Calculated properties

[DFT (r2SCAN)] molybdenum [Im-3m], substitutional-interstitial Cu-H pair (Cu on the Mo site), supercell of 108 sites, pair distance 1.68 Å, 2 shared host neighbours, H with 3 neighbouring Mo: nearest H–Mo separation = 1.89 Å